{"compound": "LaAu4Sn6", "space_group": "I-42m, no. 121", "method": "r2SCAN meta-GGA", "volume-normalised absorption cross-section of a small spherical particle in water over 400–700 nm [μm²/μm³]": 11, "volume-normalised absorption cross-section of a small spherical particle in water over 700–1350 nm [μm²/μm³]": 3.2}
{"compound": "HfPd9Zn2", "space_group": "P4/mmm, no. 123", "method": "r2SCAN meta-GGA", "free-carrier plasma frequency [eV]": 4.35, "Fermi velocity vF (rms) [×10⁵ m/s]": 3.58, "electrical resistivity times electron MFP [×10⁻¹⁶ Ω m²]": 11.3, "plasma frequency along the direction where it is lowest [eV]": 3.33, "largest principal plasma frequency [eV]": 4.78, "resistivity scaling figure of merit ρλ for the best axis [×10⁻¹⁶ Ω m²]": 9.90}
{"compound": "NaAcSe2", "space_group": "I4_1/amd, no. 141", "method": "r2SCAN+rVV10", "E_above_hull [meV per atom]": 0.0, "cohesive energy [eV/atom]": 4.59, "mass density [g cm⁻³]": 5.60, "formation energy with SOC [eV/atom]": -1.997}
{"compound": "TaMo2O8", "space_group": "Cm", "method": "HSE06 hybrid DFT", "max abs(m) in Mo atomic spheres [Bohr magnetons]": 0.38}